{"formula": "homogeneous gas-phase protolytic reaction between BCl3 and HN(CH3)2 producing BCl2N(CH3)2 and HCl", "xc": "ωB97M-V//ωB97X-D3(BJ)", "remark": "this method missed its lab check on activation energies", "enthalpy barrier at 298 K with respect to the free reactants on the singlet potential energy surface [kJ mol⁻¹]": -9.3}
{"formula": "gas-phase reaction ZrCl3(NEt2) → ZrHCl3 + EtN=CHMe", "xc": "r2SCAN-D4//PBE0-D3(BJ)", "remark": "not checked against measurements; the saddle lies below the separated products", "ΔH‡ (298 K), one step [kJ mol⁻¹]": 161.4}